## tetragonal Al2Cu in I4/mcm, #140, dissolved Ti, rich limits set by the pure elements or spontaneous vacancies, ignoring other compounds
PBEsol on r2SCAN geometries results
remark: the same calculation in r2SCAN missed its lab check
equilibrium activation energy for diffusion by the Al vacancy mechanism, relative to its most stable site (Cu-rich limit): 1.86 eV
equilibrium activation energy for diffusion by the Al vacancy mechanism, relative to its most stable site (Al-rich limit): 2.12 eV